Simulation summary

InGaZnO$_{4}$ [No. 10], oxygen self-interstitial adjacent to an oxygen self-interstitial ($\mathrm{O_{i}}$–$\mathrm{O_{i}}$), ordered cation arrangement, net magnetization 0 μB (q = +2), 1 μB (q = +1), local-minimum rather than ground-state structure for q = +2; DD-r2SCAN (remark: a lower electronic state was found; one charge is never the lowest (negative U); the pair isn't bound at some charges; one vibration describes it poorly; such barriers missed their lab check, and real ones can be far lower); classical h⁺ capture barrier (CCD curve crossing, q$_{initial}$ = +1) 0.40 eV
θ-Al2O3 [C2/m], Si on Al's site, on the Al site with 4 O neighbours at a mean 1.77 Å, net spin 1 μB at charge 0 and 0 μB at charge -1; DD-r2SCAN (remark: one charge is never the lowest (negative U); a lower electronic state was found; such barriers missed their lab check, and real ones can be far lower); classical barrier for electron capture at charge state 0 (configuration-coordinate diagram) 0.09 eV; Marcus barrier for conduction-band electron capture by the 0 charge state 0.09 eV
2H-AlN, silicon dopant on an aluminum site adjacent to an aluminum-site vacancy ($\mathrm{Si_{Al}}$–$\mathrm{V_{Al}}$), N↑ − N↓ equivalent to 2 μB at q = +2 and 3 μB at q = +1, higher-lying local minimum at q = +2; HSE06 hybrid DFT (remark: may be a broken-symmetry spin state; the spin is unsure; the pair isn't bound at some charges; the carrier changes its orbital on the way; such barriers missed their lab check, and real ones can be far lower); classical h⁺ capture barrier (CCD curve crossing, q$_{initial}$ = +1) 0.09 eV; Marcus hole-capture barrier, q = +1 0.08 eV
baddeleyite (ZrO$_{2}$), bismuth dopant on a zirconium site ($\mathrm{Bi_{Zr}}$), μ$_{tot}$(q = 0) = 1 μB, μ$_{tot}$(q = -1) = 0 μB; r2SCAN meta-GGA (remark: one charge is never the lowest (negative U); the host also self-traps holes; such barriers missed their lab check, and real ones can be far lower); classical h⁺ capture barrier (CCD curve crossing, q$_{initial}$ = -1) 0.11 eV; Marcus hole-capture barrier, q = -1 0.07 eV
monoclinic HfO$_{2}$ [No. 14], nitrogen dopant on an oxygen site adjacent to a tantalum dopant on a hafnium site ($\mathrm{N_{O}}$–$\mathrm{Ta_{Hf}}$), O sublattice position coordinated by 4 Hf atoms, mean separation 2.20 Å, total spin magnetization 1 μB (charge state +1), 0 μB (charge state 0), metastable state of the +1 defect; r2SCAN meta-GGA (remark: one charge is never the lowest (negative U); such barriers missed their lab check, and real ones can be far lower); classical barrier for electron capture at charge state +1 (configuration-coordinate diagram) 1.71 eV
4H-SiC [P63mc], As on Si's site next to Cl on C's site, on the hexagonal site of C and the hexagonal site of Si, net spin 0 μB at charge 0 and 1 μB at charge -1; r2SCAN meta-GGA (remark: a lower electronic state was found; depends on the cell's size; one charge would lose its carrier to a band; such barriers missed their lab check, and real ones can be far lower); classical barrier for electron capture at charge state 0 (configuration-coordinate diagram) 0.15 eV; Marcus barrier for conduction-band electron capture by the 0 charge state 0.13 eV; Marcus hole-capture barrier, q = -1 2.30 eV
c-In$_{2}$O$_{3}$, arsenic dopant on an oxygen site ($\mathrm{As_{O}}$), μ$_{tot}$(q = +2) = 1 μB, μ$_{tot}$(q = +1) = 0 μB; HISS (remark: it has rearranged away from the named sites; one charge is never the lowest (negative U); the host also self-traps holes; from an extrapolated curve; such barriers missed their lab check, and real ones can be far lower); classical h⁺ capture barrier (CCD curve crossing, q$_{initial}$ = +1) 0.43 eV
HfZrO4 [Pc], Si on Hf's site next to a vacancy of O, on the O site with 2 Hf + 1 Zr neighbours at a mean 2.11 Å, net spin 1 μB at charge +1 and 0 μB at charge 0, in a metastable form at charge +1; HISS (remark: it has rearranged away from the named sites; one charge is never the lowest (negative U); the host also self-traps holes; such barriers missed their lab check, and real ones can be far lower); classical h⁺ capture barrier (CCD curve crossing, q$_{initial}$ = 0) 0.75 eV; Marcus hole-capture barrier, q = 0 0.53 eV
anatase TiO$_{2}$, cobalt dopant on a titanium site ($\mathrm{Co_{Ti}}$), N↑ − N↓ equivalent to 3 μB at q = +2 and 2 μB at q = +1, higher-lying local minimum at q = +1; HSE06 hybrid DFT (remark: the same atoms are lower as another defect; the spin is unsure; the carrier changes its orbital on the way; from an extrapolated curve; such barriers missed their lab check, and real ones can be far lower); classical barrier for electron capture at charge state +2 (configuration-coordinate diagram) 1.13 eV
tetragonal SrTiO$_{3}$ [No. 140], gold dopant on a titanium site ($\mathrm{Au_{Ti}}$), μ$_{tot}$(q = -1) = 0 μB, μ$_{tot}$(q = -2) = 1 μB; HISS (remark: one charge is never the lowest (negative U); depends on the cell's size; may include a distortion of the host itself; such barriers missed their lab check, and real ones can be far lower); classical barrier for electron capture at charge state -1 (configuration-coordinate diagram) 0.02 eV; Marcus barrier for conduction-band electron capture by the -1 charge state 0.02 eV; classical h⁺ capture barrier (CCD curve crossing, q$_{initial}$ = -2) 0.59 eV; Marcus hole-capture barrier, q = -2 0.41 eV
alpha-quartz SiO$_{2}$ [No. 154], zirconium dopant on a silicon site adjacent to an oxygen-site vacancy ($\mathrm{Zr_{Si}}$–$\mathrm{V_{O}}$), μ$_{tot}$(q = +1) = 1 μB, μ$_{tot}$(q = 0) = 0 μB; r2SCAN meta-GGA (remark: one charge is never the lowest (negative U); from an extrapolated curve; such barriers missed their lab check, and real ones can be far lower); classical barrier for electron capture at charge state +1 (configuration-coordinate diagram) 1.77 eV
B1 MgO, gallium dopant on a magnesium site ($\mathrm{Ga_{Mg}}$), μ$_{tot}$(q = 0) = 1 μB, μ$_{tot}$(q = -1) = 0 μB; HSE06 hybrid DFT (remark: one charge is never the lowest (negative U); such barriers missed their lab check, and real ones can be far lower); classical barrier for electron capture at charge state 0 (configuration-coordinate diagram) 0.01 eV; Marcus barrier for conduction-band electron capture by the 0 charge state 0.01 eV
rutile SnO$_{2}$ [No. 136], magnesium dopant on a tin site ($\mathrm{Mg_{Sn}}$), μ$_{tot}$(q = -1) = 1 μB, μ$_{tot}$(q = -2) = 0 μB; DD-r2SCAN (remark: the carrier changes its orbital on the way; from an extrapolated curve; such barriers missed their lab check, and real ones can be far lower); classical h⁺ capture barrier (CCD curve crossing, q$_{initial}$ = -2) 0.10 eV